DFT results

With r2SCAN+rVV10, we obtain for the short-circuited Ru(0001)/Pca2_1-Hf0.5Zr0.5O2(111)/Ru(0001) heterostructure (6 cation planes thick, ordered alloy, hcp Ru strained to fit the film, abrupt single-domain model, polarization counted from cubic fluorite, with Mg in place of all the outermost cations and 1 O removed for each outermost cation at its top interface, polarized away from the top interface, planes counted from the interface that the polarization points away from) (remark: not checked against measurements) an out-of-plane polar off-centering of cations relative to anions in cation plane 2 of 0.12 angstrom, an out-of-plane polar off-centering of cations relative to anions in cation plane 3 of 0.14 angstrom, an out-of-plane polar off-centering of cations relative to anions in cation plane 4 of 0.14 angstrom, an out-of-plane polar off-centering of cations relative to anions in cation plane 5 of 0.14 angstrom and an out-of-plane polar off-centering of cations relative to anions in cation plane 6 of 0.18 angstrom.
With r2SCAN+rVV10, we obtain for the short-circuited W(110)/Pca2_1-Hf0.5Zr0.5O2(001)/W(110) heterostructure (8 cation planes thick, ordered alloy, bcc W strained to fit the film, abrupt single-domain model, polarization counted from cubic fluorite, polarized from bottom to top, one added H atom between cation planes 4 and 5 from the bottom, one per 79 Å², neutral cell, planes counted from the interface the polarization points away from) (remark: not checked against measurements) an out-of-plane polar off-centering of cations relative to anions in cation plane 2 of 0.26 angstrom, an out-of-plane polar off-centering of cations relative to anions in cation plane 3 of 0.27 angstrom, an out-of-plane polar off-centering of cations relative to anions in cation plane 4 of 0.29 angstrom, an out-of-plane polar off-centering of cations relative to anions in cation plane 5 of 0.35 angstrom, an out-of-plane polar off-centering of cations relative to anions in cation plane 6 of 0.35 angstrom and an out-of-plane polar off-centering of cations relative to anions in cation plane 7 of 0.35 angstrom.